At the r2SCAN level, an extra Al atom in hydrogenated amorphous silicon carbide (SiC:H) with 42% H (charge +1, mean over cells) (remark: not checked against measurements; the glass is a bond-switching model; a lower path may be missing) shows an Em for migration 10 Å away from the lowest-energy site of 3.06 eV.
According to r2SCAN+rVV10 on r2SCAN geometries, amorphous HfAl2O5 with one added Mo atom (0 charge state, average over supercells) (remark: not checked against measurements; a learned potential made the glass; a saddle is unconfirmed; a lower path may be missing) has an Em for migration 10 Å away from the lowest-energy site of 3.37 eV.
According to r2SCAN+rVV10 on r2SCAN geometries, amorphous As2Se3 with one added Ag atom (+1 charge state, average over supercells) (remark: the same calculation in r2SCAN missed its lab check; a learned potential made the glass; the guest binds to a flaw of the glass in some cells) has an Em for migration 10 Å away from the lowest-energy site of 0.61 eV.
At the HSE06 on r2SCAN geometries level, amorphous InGaZnO4 with one added Sn atom (+4 charge state, average over supercells) (remark: not checked against measurements; a learned potential made the glass; a lower path may be missing) shows an Em for migration 10 Å away from the lowest-energy site of 3.82 eV.
According to HSE06 on r2SCAN geometries, amorphous Al2SiO5 with one added K atom (+1 charge state, average over supercells) (remark: not checked against measurements; a learned potential made the glass; a lower path may be missing) has an Em for migration 10 Å away from the lowest-energy site of 2.68 eV.
At the r2SCAN level, an extra Li atom in fluorosilicate glass (SiOF) with 7% F (charge +1, mean over cells) (remark: not checked against measurements; the glass is a bond-switching model) shows an Em for migration 10 Å away from the lowest-energy site of 0.68 eV.
At the r2SCAN level, interstitial Ge in organosilicate glass (SiCOH) with a CH3/Si ratio of 2/3 (0 charge state, average over supercells) (remark: not checked against measurements; the glass is a bond-switching model; an electronic state is unsure) shows an Em for migration 10 Å away from the lowest-energy site of 2.59 eV.
At the HSE06 on r2SCAN geometries level, an interstitial Mo solute atom in hydrogenated amorphous silicon carbonitride SiCN:H (39% H) (0 charge state, average over supercells) (remark: not checked against measurements; the glass is a bond-switching model; an electronic state is unsure; a saddle is unconfirmed; a lower path may be missing; charge or spin leaves the guest in some cells) shows an Em for migration 10 Å away from the lowest-energy site of 4.97 eV.
At the DD-PBE0 on r2SCAN geometries level, an extra La atom in amorphous Al2SiO5 (charge +3, mean over cells) (remark: not checked against measurements; a learned potential made the glass; a lower path may be missing) shows an Em for migration 10 Å away from the lowest-energy site of 4.27 eV.
At the DD-PBE0 on r2SCAN geometries level, an extra Cu atom in amorphous CaMgSi2O6 (charge +1, mean over cells) (remark: not checked against measurements; a learned potential made the glass) shows an Em for migration 10 Å away from the lowest-energy site of 1.41 eV.
At the r2SCAN level, an interstitial K atom in a-SiC:H with 42% H (+1 charge state, average over supercells) (remark: not checked against measurements; the glass is a bond-switching model) shows an Em for migration 10 Å away from the lowest-energy site of 1.71 eV.
According to DD-PBE0 on r2SCAN geometries, Li interstitial in hydrogenated amorphous silicon nitride (a-SiN:H, 20 at.% H) (+1 charge state, average over supercells) (remark: not checked against measurements; the glass is a bond-switching model) has an Em for migration 10 Å away from the lowest-energy site of 1.15 eV.